Simulation summary

vdW-DF-C09 predicts that TaRu5Si4 (P4/mmm) (remark: doubtful) has an electronic DOS in a window of about ±0.2 eV centered on the Fermi energy of 0.333 states/eV per atom.

HSE06 predicts that FeCo2 (P-3m1) has an electronic DOS in a window of about ±0.2 eV centered on the Fermi energy of 0.387 states/eV per atom, a near-E_F spin polarization of -39.77 % and a largest single-site spin moment (m_max) of 3.246 μ_B.

LDA (VWN) gives the (110) surface of Ag4Cu (P4/mmm) (8.1 Å film) (remark: doubtful) an electronic DOS in a window of about ±0.2 eV centered on the Fermi energy of 0.272 states/eV per atom.

HSE06 predicts that WC-type BRu(11-20) (9.9 Å film) has an electronic DOS in a window of about ±0.2 eV centered on the Fermi energy of 0.269 states/eV per atom.

PBEsol predicts that CdLaPd (#189) has an electronic DOS in a window of about ±0.2 eV centered on the Fermi energy of 0.676 states/eV per atom.

WC gives Au2Cu3(0001) (#166) (14.3 Å film) an electronic DOS in a window of about ±0.2 eV centered on the Fermi energy of 0.322 states/eV per atom.

r2SCAN+D3(BJ)-ATM predicts that the (001) surface of Ti3CuAl2 (P2/m) (20.5 Å film) has an electronic DOS in a window of about ±0.2 eV centered on the Fermi energy of 1.024 states/eV per atom.

LDA predicts that a (110) film of Zr3AlN (about 10 Å thick) has an electronic DOS in a window of about ±0.2 eV centered on the Fermi energy of 0.872 states/eV per atom.

SG4 predicts that In3Pt2Sr(110) (#63) (20.2 Å film) (remark: doubtful) has an electronic DOS in a window of about ±0.2 eV centered on the Fermi energy of 0.396 states/eV per atom.

HSE06 gives CaNRh(110) (#123) (12.6 Å film) an electronic DOS in a window of about ±0.2 eV centered on the Fermi energy of 0.289 states/eV per atom.

OFR2 gives CuIr8 (#139) an electronic DOS in a window of about ±0.2 eV centered on the Fermi energy of 1.141 states/eV per atom.

LDA gives AuCuLa2 (#31) an electronic DOS in a window of about ±0.2 eV centered on the Fermi energy of 0.684 states/eV per atom.

LDA predicts that Mg4Pt5Al (P4/mmm) has an electronic DOS in a window of about ±0.2 eV centered on the Fermi energy of 0.269 states/eV per atom.

HSE06 gives NbTi5(010) (#38) (8.2 Å film) an electronic DOS in a window of about ±0.2 eV centered on the Fermi energy of 0.815 states/eV per atom.

BEEF-vdW predicts that Cu3Zn(10-10) (#194) (8.8 Å film) has an electronic DOS in a window of about ±0.2 eV centered on the Fermi energy of 0.324 states/eV per atom.

r²SCAN predicts that LiMgPdSn(110) (#216) (4.5 Å film) has an electronic DOS in a window of about ±0.2 eV centered on the Fermi energy of 0.426 states/eV per atom.

r²SCAN predicts that Rh8Ru(100) (#139) (16.0 Å film) has an electronic DOS in a window of about ±0.2 eV centered on the Fermi energy of 1.261 states/eV per atom.

TASK predicts that AlGaN2Ti4 (#187) has an electronic DOS in a window of about ±0.2 eV centered on the Fermi energy of 0.400 states/eV per atom.

v2-sregTM predicts that a thin film exposing the (001) face of AgHf (about 13 Å thick, with Ta for the outermost Hf) has an electronic DOS in a window of about ±0.2 eV centered on the Fermi energy of 0.824 states/eV per atom.

r2SCAN+D3(BJ)-ATM predicts that Ba3LaO4(010) (#12) (5.7 Å film) has an electronic DOS in a window of about ±0.2 eV centered on the Fermi energy of 0.261 states/eV per atom.

r2SCAN+SOC gives the (10-10) surface of HfZrSn (P-62m) (20.0 Å film) an electronic DOS in a window of about ±0.2 eV centered on the Fermi energy of 0.688 states/eV per atom.

optB88-vdW gives MoNTa(010) (#8) (4.4 Å film) an electronic DOS in a window of about ±0.2 eV centered on the Fermi energy of 0.552 states/eV per atom.

rev-vdW-DF2 predicts that the (110) surface of Ti2MoAl (P4/mmm) (13.7 Å film) has an electronic DOS in a window of about ±0.2 eV centered on the Fermi energy of 1.002 states/eV per atom.

vdW-DF-C09 predicts that a (010) film of LaYIrGa (about 10 Å thick (on the ordered crystal's own axes), with In for the outermost Ga) has an electronic DOS in a window of about ±0.2 eV centered on the Fermi energy of 0.806 states/eV per atom.

r2SCAN+SOC gives BaF2Sr(11-20) (#166) (8.8 Å film) an electronic DOS in a window of about ±0.2 eV centered on the Fermi energy of 0.318 states/eV per atom.

PBEsol predicts that Co2Mo(001) (#63) (8.2 Å film) has an electronic DOS in a window of about ±0.2 eV centered on the Fermi energy of 1.292 states/eV per atom, a near-E_F spin polarization of -19.20 % and a largest single-site spin moment (m_max) of 0.959 μ_B.

mBEEF gives GeLaNi (#129) an electronic DOS in a window of about ±0.2 eV centered on the Fermi energy of 0.730 states/eV per atom.

MS-PBEl gives B2Ir(001) (#59) (8.0 Å film) an electronic DOS in a window of about ±0.2 eV centered on the Fermi energy of 0.395 states/eV per atom.

LDA predicts that SnTiV(001) (#139) (21.4 Å film) has an electronic DOS in a window of about ±0.2 eV centered on the Fermi energy of 0.718 states/eV per atom.

HSE12 gives Nb6RhW(100) (#139) (11.4 Å film) an electronic DOS in a window of about ±0.2 eV centered on the Fermi energy of 0.699 states/eV per atom.

r²SCAN gives the (010) surface of RhNi3Si2 (Pmc21) (20.7 Å film) an electronic DOS in a window of about ±0.2 eV centered on the Fermi energy of 0.286 states/eV per atom.

HSE06 predicts that AgAu6In3(001) (#11) (10.1 Å film) has an electronic DOS in a window of about ±0.2 eV centered on the Fermi energy of 0.258 states/eV per atom.